Crystal	Case	Method	Remark	Result
isolated neutral Kr–Pb atom pair	lowest-energy electronic solution found, vs. two non-interacting atoms	scalar-relativistic Hartree-Fock	not checked against measurements; lacks spin-orbit coupling, which matters here	interatomic potential at 1.1 Å 180.1 eV; interatomic potential at 1.2 Å 121.5 eV; interatomic potential at 1.3 Å 83.64 eV; interatomic potential at 1.4 Å 58.39 eV; interatomic potential at 1.5 Å 41.13 eV; interatomic potential at 1.6 Å 29.14 eV
isolated neutral S–Ta atom pair	lowest-energy electronic solution found, vs. two non-interacting atoms	scalar-relativistic ωB97M-V	not checked against measurements	interatomic potential at 0.25 Å 10790.9 eV; interatomic potential at 0.3 Å 6863.7 eV; interatomic potential at 0.35 Å 4587.3 eV; interatomic potential at 0.4 Å 3181.2 eV; interatomic potential at 0.45 Å 2249.4 eV; interatomic potential at 0.5 Å 1612.0 eV
an isolated pair of neutral Co and Pb atoms	lowest electronic state found, relative to the separate atoms	scalar-relativistic r2SCAN	not checked against measurements	interatomic potential at 0.35 Å 7862.7 eV; interatomic potential at 0.4 Å 5373.8 eV; interatomic potential at 0.45 Å 3801.6 eV; interatomic potential at 0.5 Å 2746.8 eV; interatomic potential at 0.6 Å 1463.8 eV; interatomic potential at 0.7 Å 815.3 eV
an isolated pair of neutral Na and Mg atoms	lowest electronic state found, relative to the separate atoms	scalar-relativistic r2SCAN	not checked against measurements	interatomic potential at 1.4 Å 8.570 eV; interatomic potential at 1.5 Å 6.602 eV; interatomic potential at 1.6 Å 5.215 eV; interatomic potential at 1.8 Å 3.365 eV; interatomic potential at 2 Å 2.073 eV; interatomic potential at 2.2 Å 1.173 eV
an isolated pair of neutral Cu and Pt atoms	lowest electronic state found, relative to the separate atoms	scalar-relativistic CCSD(T)	not checked against measurements; lacks spin-orbit coupling, which matters here	interatomic potential at 1 Å 163.5 eV; interatomic potential at 1.1 Å 101.2 eV; interatomic potential at 1.2 Å 62.87 eV; interatomic potential at 1.5 Å 13.69 eV; interatomic potential at 1.6 Å 7.404 eV; interatomic potential at 1.8 Å 0.872 eV
isolated neutral Br–Sr atom pair	lowest-energy electronic solution found, vs. two non-interacting atoms	scalar-relativistic Hartree-Fock	not checked against measurements	interatomic potential at 0.3 Å 8484.5 eV; interatomic potential at 0.35 Å 5747.7 eV; interatomic potential at 0.4 Å 3976.6 eV; interatomic potential at 0.45 Å 2862.0 eV; interatomic potential at 0.5 Å 2138.5 eV; interatomic potential at 0.6 Å 1157.0 eV
isolated neutral P–I atom pair	lowest-energy electronic solution found, vs. two non-interacting atoms	scalar-relativistic r2SCAN	not checked against measurements	interatomic potential at 0.6 Å 874.2 eV; interatomic potential at 0.7 Å 529.6 eV; interatomic potential at 0.8 Å 328.9 eV; interatomic potential at 0.9 Å 213.6 eV; interatomic potential at 1 Å 144.0 eV; interatomic potential at 1.1 Å 98.93 eV
isolated neutral V–La atom pair	lowest-energy electronic solution found, vs. two non-interacting atoms	scalar-relativistic Hartree-Fock	not checked against measurements	interatomic potential at 0.3 Å 8119.9 eV; interatomic potential at 0.35 Å 5489.7 eV; interatomic potential at 0.4 Å 3874.4 eV; interatomic potential at 0.45 Å 2792.0 eV; interatomic potential at 0.5 Å 2008.8 eV; interatomic potential at 0.6 Å 1084.8 eV